Calculated properties

Task: estimate the DFT (r2SCAN) result for a nitrogen substitutional on arsenic in cubic GaAs (charge 0, atom: Ga with 1 N at 2.07 Å and 3 As at 2.50 to 2.51 Å, 2.1 Å from the defect).
Answer: ground-state Bader charge of Ga 0.87 e and Bader charge difference Δq of Ga (defective minus pristine crystal) 0.20 e

Task: estimate the DFT (r2SCAN) result for F on N's site next to O on N's site in wurtzite GaN in P63mc (charge +1, atom: Ga with 2 N at 2.00 Å, 1 O at 2.11 Å, 1 F at 2.43 Å and 1 Ga at 2.70 Å, 2.1 Å from the defect).
Answer: ground-state Bader charge of Ga 1.08 e and Bader charge difference Δq of Ga (defective minus pristine crystal) -0.53 e

Q: What does DFT (r2SCAN) give for a native gallium interstitial in β-Ga2O3 in C2/m (Ga site (6 × O, 1.94–2.08 Å), q = +3)?
A: The average partial charge from Bader analysis of 2 gallium atoms 3.4 Å away from the defect center is 1.91 e, the Q_Ga (Bader, single atom at r = 3.6 Å from the defect centre) is 1.92 e, the Q_Ga (Bader, single atom at r = 3.7 Å from the defect centre) is 1.89 e and the average partial charge from Bader analysis of 2 gallium atoms 3.8 Å away from the defect center is 1.90 e.

Task: estimate the r2SCAN on r2SCAN+rVV10 geometries result for a surface Ga atom (bonded to 5 O; 4.4 Å below the adsorbate-free surface's top heavy atom) beside reacted SiH2I2 (split into SiH2 (on O), I (on Zn) and I (on In)) on amorphous InGaZnO4 with a surface OH density of 6.9 nm⁻² (0.86 nm⁻² coverage) (remark: one small patch, and a learned potential made the glass; the surface is metastable, as it has a lower form; other products may be lower).
Answer: ground-state Bader charge of Ga 1.93 e and net Bader charge of the core-ionized gallium atom, core-hole charge included 2.31 e